First-principles data

formula	symmetry	case	theory	remark	result
Zr₂TiSnO₈	P2, No. 3	-	r2SCAN	signs depend on the cell's orientation	piezoelectric charge constant (d14) 13.5 pC/N; piezoelectric charge constant (d16) -12.1 pC/N; piezoelectric charge constant (d21) 0.7 pC/N; piezoelectric charge constant (d22) -2.8 pC/N; piezoelectric charge constant (d23) -1.0 pC/N; piezoelectric charge constant (d25) 4.6 pC/N
Sr4SeS3	P4/mmm	at 600 K	r²SCAN+rVV10	-	intragrain lattice thermal conductivity along a for a grain size of 100 nm 3.2 W/(m K); intragrain lattice thermal conductivity along b for a grain size of 100 nm 3.2 W/(m K); c-axis lattice thermal conductivity of a single 100 nm grain 2.3 W/(m K)
CaSc₂S₄	Pnma, No. 62	hole transport	r²SCAN with spin–orbit coupling	-	thermoelectric power at 900 K and a carrier density of 1e+18 cm⁻³ 656 μV/K; thermoelectric power at 900 K and a carrier density of 1e+19 cm⁻³ 458 μV/K; thermoelectric power at 900 K and a carrier density of 1e+20 cm⁻³ 266 μV/K; thermoelectric power at 900 K and a carrier density of 1e+21 cm⁻³ 117 μV/K
La6MgGe2S14	P3	at 600 K	r2SCAN	-	intragrain lattice thermal conductivity along a for a grain size of 100 nm 0.83 W/(m K); intragrain lattice thermal conductivity along b for a grain size of 100 nm 0.83 W/(m K); c-axis lattice thermal conductivity of a single 100 nm grain 1.1 W/(m K)
norsethite barium magnesium carbonate	R3̄c, No. 167	electron carriers	HSE06 with spin–orbit coupling	-	thermoelectric power at 900 K and a carrier density of 1e+18 cm⁻³ -671 μV/K; thermoelectric power at 900 K and a carrier density of 1e+19 cm⁻³ -474 μV/K; thermoelectric power at 900 K and a carrier density of 1e+20 cm⁻³ -281 μV/K; thermoelectric power at 900 K and a carrier density of 1e+21 cm⁻³ -115 μV/K
CaAu2F8	P4/mcc	-	r2SCAN	-	optical dielectric constant 2.42; ε_ionic 1.93; n 1.56; birefringence Δn 0.051; sub-gap reflectivity R 0.047; electronic polarizability 13.6 Å³ per formula unit
La5YN6	C2/m	-	r2SCAN	-	ΔHf -1.57 eV atom⁻¹
CoCl₂·H₂O	Pna2₁, No. 33	-	r²SCAN+U+rVV10	-	calculated direct band gap 3.23 eV
TlTbS2	R-3m	-	r²SCAN and r²SCAN+rVV10	-	optical dielectric constant 6.69; ε_ionic 15.2; n 2.59; birefringence Δn 0.104; sub-gap reflectivity R 0.196; electronic polarizability 16.2 Å³ per formula unit
SrV₂O(PO₄)₂	Pnma, No. 62	-	r²SCAN+U	without LO-TO splitting	maximum zone-center phonon frequency (no LO-TO splitting) 1214 cm⁻¹
YCuSnS₃	P2₁/m, No. 11	electron carriers	HSE06 with spin–orbit coupling	-	thermoelectric power at 900 K and a carrier density of 1e+18 cm⁻³ -679 μV/K; thermoelectric power at 900 K and a carrier density of 1e+19 cm⁻³ -481 μV/K; thermoelectric power at 900 K and a carrier density of 1e+20 cm⁻³ -287 μV/K; thermoelectric power at 900 K and a carrier density of 1e+21 cm⁻³ -114 μV/K
NiSb(PO₄)₂	P2₁/m, No. 11	-	r²SCAN+U	has imaginary modes; without LO-TO splitting	maximum zone-center phonon frequency (no LO-TO splitting) 1215 cm⁻¹